First-principles data

crystal; space group; system; functional; remark; result
Gd₃RbNa₂S₆; No. 12; -; SevenNet-l3i5 (machine-learned potential); -; B_0 42 GPa
SnSc₂Se₄; No. 166; -; r2SCAN+rVV10; -; lowest ω_opt(Γ) (< 0 if imaginary) 49.31 1/cm
VWSb4; Cm; -; DFT (PBEsol); -; cell volume per atom 20.6 Å3/atom
Zn₂Y₂Cu₂As₃P; No. 8; (001)-plane biaxial strain: +1%; hybrid DFT (HSE06); -; "theoretical E_g^dir 0.607 eV; energy relative to the unstrained structure 1.691 meV/atom; average in-plane stress (tensile positive) 1.387 GPa"
ScInGa₂N₄; No. 82; -; DFT (PBEsol); -; "lowest ω_opt(Γ) (< 0 if imaginary) 157.5 1/cm; mean high-frequency relative permittivity 6.696; static refractive index n(0) averaged over directions 2.588; extraordinary minus ordinary refractive index -0.041"
NaZnSb (sodium zinc antimonide); No. 194; -; PET-MAD-S 1.6 (machine-learned potential); without LO-TO splitting; highest-frequency Γ mode without LO–TO splitting 221 1/cm
Mg₄Pt₃AuGa₂; No. 5; +3% (001) biaxial strain, out-of-plane dimension fixed; DFT (r2SCAN); without LO-TO splitting; highest-frequency Γ mode without LO–TO splitting 261 1/cm
ThCr2Si2-type BaRh₂As₂; -; -; DFT (LDA); doubtful: it includes the strain energy of another functional's geometry; enthalpy of formation -0.81 eV/atom